Calculated properties

With r2SCAN, we obtain for interstitial Ta in YAG (Y3Al5O12) (Ia-3d) (remark: this charge state isn't settled) a Bader charge of the Ta atom in charge state +1 of 0.90 e.

Calculations on a rutile TiO2 supercell (8 formula units) with 1 Al and 1 V substituting for Ti atoms (lowest arrangement found, stress-free, space group P1, the ideal rutile cell's axes a ≤ b) with r²SCAN+rVV10 (remark: not checked against measurements; the cell is polar, so this may be a frozen ferroelectric's response; undoped rutile TiO2 comes out much too soft; includes local shifts around the defects) yield an ionic polarisation (point-charge model, formal valences) of 11.9 μC cm⁻².

With ωB97M-V//ωB97X-D3(BJ), we obtain for dissociative electron attachment to gas-phase RhH(PF3)4 forming PF3⁻ and RhH(PF3)3 (remark: not checked against measurements) an Eth (thermochemical, 0 K) of 1.66 eV.

With PBEsol + Boltzmann transport with a constant mean free path, we obtain for Chevrel phase InMo6S8 (r2SCAN structure) (remark: the same calculation in r2SCAN missed its lab check; the mean Hall coefficient's sign depends on the scattering that is assumed) an ordinary RH at 295 K (H ∥ a, low-field limit, negative if electron-like) of -0.227 ×10⁻¹⁰ m³/C, a low-field ordinary Hall coefficient RH at 295 K for B ∥ c of 6.63 ×10⁻¹⁰ m³/C and a directional mean of the ordinary Hall coefficient for ωcτ ≪ 1 at 295 K (RH < 0 for electrons) of 2.06 ×10⁻¹⁰ m³/C.

Calculations on TiO2:Sc (anatase, 3 Sc_Ti and 1 Sc_int in 12 formula units) (lowest arrangement found, stress-free, space group P1, the ideal anatase cell's axes a ≤ b, single domain at 0 K and fixed strain) with LDA (remark: the same calculation in r2SCAN+rVV10 missed its lab check; a very soft mode makes the permittivity uncertain along one axis; functionals disagree over twofold along one direction; the cell is polar, so this may be a frozen ferroelectric's response) yield a smallest eigenvalue of the static dielectric tensor of 19.3, an intermediate principal static dielectric constant of 40.6 and a maximum static dielectric eigenvalue ε_max of 267.

With HSE06-D3(BJ)//r²SCAN+rVV10 with a ωB97M-V cluster correction, we obtain for the reaction Ge2H6(g) → GeH3* + GeH3* (dissociative adsorption) at two bonded surface atoms (bare Ge and bare Ge) on otherwise H-terminated Ge(110) (1.36 nm² cell) (remark: r2SCAN+rVV10 missed its lab check on barriers) a barrier height referenced to the adsorbed state of 0.95 eV, a ΔETS with reactants at infinite separation as reference of 0.42 eV and an effective energy barrier (largest climb from any state to any later state on the path) of 0.95 eV.

With RPBE//rev-vdW-DF2, we obtain for scission of surface-bound RhH(PF3)3 into surface-bound RhH(PF3)2 and PF3 on Rh(111) (remark: this method puts whole depositions too far uphill; a bond is so stretched that an adsorbate may be little more than its pieces; a ligand is bound by another atom than usual) an energy of reaction with all species adsorbed separately of -0.65 eV.

With transition-state theory on optB88-vdW//r²SCAN+rVV10 (no better than guessing on published processes), we obtain for the initial uptake of tetrakis(dimethylamido)hafnium after the inhibitor (dimethylamino)trimethylsilane (100 Pa; a layer with a one-molecule gap in each cell wherever it stays) on bare W(110) versus 4H-SiC(0001), with one H on each top Si atom (precursor at 10 Pa) (remark: r2SCAN+rVV10 missed its lab check on sticking probabilities; first steps on ideal surfaces, not a film's selectivity; this approach missed its lab check on selectivity; uptake on H-terminated SiC is rough; uptake on W(110) may be too high) a log10 of the uptake rate on W(110) over that on H-terminated SiC (150 °C) of 12.3, a log10 of the uptake rate on W(110) over that on H-terminated SiC (250 °C) of 11.8 and a log10 of the uptake rate on W(110) over that on H-terminated SiC (350 °C) of 11.3.

With ωB97M-V//ωB97X-D3(BJ), we obtain for dissociative electron attachment to gas-phase CoI(CO) yielding Co(CO)⁻ + I (remark: not checked against measurements; unsure, as CCSD(T) disagrees; spin-contaminated) an Eth (thermochemical, 0 K) of 2.86 eV.

With PBE0-D3(BJ)//ωB97X-D3(BJ), we obtain for the GaF3⁺ + GaF3 + 2e⁻ product channel of electron collisions with (GaF3)2 in the gas phase (remark: not checked against measurements) an Eth (thermochemical, 0 K) of 15.33 eV.

Calculations on a free pair of neutral argon and thallium atoms (lowest electronic state found, relative to the separate atoms) with scalar-relativistic ωB97M-V (remark: not checked against measurements) yield a pair interaction energy at an interatomic distance of 0.3 Å of 8448.3 eV, a pair interaction energy at an interatomic distance of 0.35 Å of 5701.5 eV, a pair interaction energy at an interatomic distance of 0.4 Å of 3959.5 eV, a pair interaction energy at an interatomic distance of 0.45 Å of 2815.8 eV, a pair interaction energy at an interatomic distance of 0.5 Å of 2054.6 eV and a pair interaction energy at an interatomic distance of 0.6 Å of 1171.5 eV.

With PBEsol, we obtain for oxygen-deficient Al-doped rutile TiO2 (2 Ti-site Al and 1 O vacancy in 8 f.u.) (lowest arrangement found, (110) film clamped to the lattice of SnO2, space group P1, the ideal rutile cell's axes a ≤ b, single domain at 0 K and fixed strain) (remark: the same calculation in r2SCAN+rVV10 missed its lab check; the cell is polar, so this may be a frozen ferroelectric's response; r2SCAN+rVV10 missed a lab check of how strain shifts anatase's soft mode; undoped rutile TiO2 comes out much too soft) an induced polarization along the film normal at E = 1 MV/cm (softer bias polarity) of 5.16 μC cm⁻² and a stored energy density U (E = 1 MV/cm, out of plane, softer polarity) of 2.54 J/cm³.